Simulation summary

- pristine Cu(111) compared to a-SiO$_{2}$ with a surface OH density of 4.1 per nm², initial uptake of trimethylaluminium after the inhibitor acetic acid (100 Pa; a full layer wherever it stays), precursor at 10 Pa: transition-state theory on rev-vdW-DF2//r2SCAN+rVV10 (no better than guessing on published processes) (remark: this method missed its lab check on sticking probabilities; first steps on ideal surfaces, not a film's selectivity; one patch of a glass that a learned potential made; the slab has a lower form; this approach missed its lab check on selectivity; uptake on Cu(111) is rough; uptake on SiO2 may be too low) log10(R_Cu(111)/R_SiO$_{2}$) for uptake at 150 °C -1.3